WMoS3Se (Cm), sheet, 1 layer
functional: PBE+D3(BJ)
cleaving energy: 0.55 J/m²

Bi2SSeTe (R3m, no. 160), two-dimensional (2D) nanosheet, 2L
functional: PET-OMAD-S+D3(BJ) (machine-learned potential)
cleaving energy: 0.65 J/m²

PbSiCSn (Pmm2, no. 25), two-dimensional (2D) nanosheet, 2L
functional: rev-vdW-DF2
cleaving energy: 0.33 J/m²

6H-CdI2 (P-3m1), sheet, 1 layer
functional: PBE+D3(BJ)
cleaving energy: 0.22 J/m²

epsilon-indium monoselenide, two-dimensional (2D) nanosheet, 1 ML
functional: PBE+D3(BJ)
cleaving energy: 0.31 J/m²

graphite (C) (P63/mmc), sheet, 1 layer
functional: LDA
cleaving energy: 0.14 J/m²

Sn4S5Se3 (Pm), sheet, 2 layers
functional: PET-OMAD-S+D3(BJ) (machine-learned potential)
cleaving energy: 0.53 J/m²

TaPtAs2Br2 (Pm, no. 6), two-dimensional (2D) nanosheet, 2L
functional: PBE+D3(BJ)
cleaving energy: 0.49 J/m²

Janus SnSSe, two-dimensional (2D) nanosheet, 2L
functional: PBE+D3(BJ)
cleaving energy: 0.36 J/m²

In2TeSe (P3m1, no. 156), two-dimensional (2D) nanosheet, 3L
functional: r2SCAN+D3(BJ)
cleaving energy: 0.25 J/m²

platinum disulfide (PtS2) (P-3m1, no. 164), two-dimensional (2D) nanosheet, 4L
functional: SevenNet-0+D3(BJ) (machine-learned potential)
cleaving energy: 0.63 J/m²

PtSSe (P21/m, no. 11), two-dimensional (2D) nanosheet, 1 ML
functional: LDA
cleaving energy: 0.45 J/m²

WMoO4 (Cm, no. 8), two-dimensional (2D) nanosheet, 2L
functional: PET-OMAD-S+D3(BJ) (machine-learned potential)
cleaving energy: 0.61 J/m²

WMoO6 (Amm2, no. 38), two-dimensional (2D) nanosheet, 1 ML
functional: rev-vdW-DF2
cleaving energy: 0.29 J/m²

2H-tin disulfide, two-dimensional (2D) nanosheet, 5L
functional: PET-MAD-S 1.6+D3(BJ) (machine-learned potential)
cleaving energy: 0.31 J/m²

NaBiAsBr (R3m, no. 160), two-dimensional (2D) nanosheet, 1 ML
functional: PBE+D3(BJ)
cleaving energy: 1.04 J/m²

BaZrTe6 (Amm2), sheet, 1 layer
functional: PBE+D3(BJ)
remark: doubtful
cleaving energy: 0.49 J/m²

Pt2SSe3 (P2/m, no. 10), two-dimensional (2D) nanosheet, 2L
functional: r2SCAN+D3(BJ)
cleaving energy: 0.44 J/m²

Mg2ZnCl6 (C2/m), sheet, 2 layers
functional: PBE+D3(BJ)
cleaving energy: 0.20 J/m²

In2SeS (Cm, no. 8), two-dimensional (2D) nanosheet, 1 ML
functional: r2SCAN+rVV10
cleaving energy: 0.24 J/m²

SnGeSe2 (P21/m), sheet, 2 layers
functional: rev-vdW-DF2
remark: doubtful
cleaving energy: 0.43 J/m²

germanium carbide (GeC) (P63/mmc, no. 194), two-dimensional (2D) nanosheet, 3L
functional: LDA
cleaving energy: 0.21 J/m²

alpha-lead(II) oxide (P4/nmm, no. 129), two-dimensional (2D) nanosheet, 2L
functional: rev-vdW-DF2
cleaving energy: 0.29 J/m²

MoSeTe (P63mc, no. 186), two-dimensional (2D) nanosheet, 2L
functional: LDA
cleaving energy: 0.30 J/m²